DFT results

r2SCAN+U gives thortveitite-type Mn2V2O7 a bulk over shear modulus of 2.94, a longitudinal sound speed of 6.15 km/s, a transverse sound speed of 2.97 km/s, a mean sound speed of 3.34 km/s, a Debye temperature of 426 K and a minimum lattice thermal conductivity of 1.2 W/(m K).